DFT results

Task: estimate the HSE06 at r²SCAN's lattice result for the H–Si complex (Hᵢ–Si_Al) in sapphire (Al₂O₃) (charge 0, C1 symmetry, local vibrational mode: the highest of 3, mainly a stretch of Si-H) (remark: the structure may be metastable in r2SCAN).
Answer: harmonic wavenumber 2782 cm-1